## CoSi2 in Fm-3m, fluorite-type structure, in shear on (110) along [001], other stresses relaxed
PBEsol results
remark: past the first instability in r2SCAN
τ_true at shear strain γ = 14%: 8.70 GPa
τ_true at shear strain γ = 15.8%: 8.98 GPa
τ_true at shear strain γ = 17.5%: 9.76 GPa
τ_true at shear strain γ = 21%: 12.7 GPa
τ_true at shear strain γ = 24.5%: 15.7 GPa
τ_true at shear strain γ = 28%: 18.3 GPa

## GaN (gallium nitride), complex of Fe at the Ga position and a vacancy on the Ga sublattice, spin state with total moment 5 μB for defect charge -1 and 6 μB for defect charge -2
HISS + one-dimensional multiphonon theory with HSE06 coupling results
remark: may be a broken-symmetry spin state; the spin is unsure; the carrier's state changes on the way, so the curve is extrapolated; from an extrapolated curve; such values missed their lab check badly, and real capture can be far faster
σn (direct multiphonon, 300 K, q = -1): 7e-24 cm²

## non-crystalline In-Zn oxide of metal composition In:Zn = 1:2, Zn atom (neighbours O at 1.95, 2.03, 2.03 and 2.09 Å; nearest metal Zn at 2.86 Å; 3.27 Å from the defect) at an O vacancy (charge +2; the missing O was bonded to 1 In and 3 Zn; nearest metals Zn at 1.6 Å, Zn at 2.2 Å, Zn at 2.2 Å, In at 3.2 Å and In at 3.3 Å)
r²SCAN ΔSCF results
remark: not checked against measurements; a learned potential made the glass; includes a lasting rearrangement of the glass; without the cell's charged background, about 0.2 eV higher per unit of positive charge
zinc 2p core-level binding energy minus its mean value in the film without defects: 0.35 eV

## reconstruction of the F-bearing fluorinated (-111) facet of m-HfO2, after HF adsorption (4.6 molecules nm⁻²), 1.31 nm² supercell
HSE06//r²SCAN+rVV10 results
remark: a rebuilt layer, which a real surface needn't reach
HOMO level of the slab's upper half relative to vacuum: -9.77 eV
CBM of the slab's upper half vs. vacuum: -3.01 eV